Computed values

Task: estimate the r2SCAN on HSE06 geometries result for a Si–Si defect pair (Si_{Zr}–Si_{Zr}) in baddeleyite (zirconium(IV) oxide) (charge -1, spin 1/2, about C1 symmetry, nucleus: Zr with 7 O at 2.08 to 2.46 Å, with the most spin) (remark: hardly checked against measurements for such a metal; this charge is never the stable one; the orbital term is left out, and may be large; the isotropic part lacks core polarization; in a test radical the isotropic part was over 25% off the all-electron value).
Answer: Zr-91 spin-dipolar hyperfine constant A_dip (A∥ = A_iso + 2A_dip) -8.66 MHz

Q: What does PBEsol on HSE06 geometries give for an Al–W defect pair (Al_{Zr}–W_{Hf}) in ordered Hf0.5Zr0.5O2 (space group Pc) (polar orthorhombic phase, Hf and Zr in alternate (001) planes, charge -2, spin 3/2, about C1 symmetry, nucleus: Zr with 7 O at 2.05 to 2.24 Å, 3.42 Å from the atom with the most spin) (remark: hardly checked against measurements for such a metal; the isotropic part lacks core polarization)?
A: The Zr-91 spin-dipolar hyperfine constant A_dip (A∥ = A_iso + 2A_dip) is 0.30 MHz.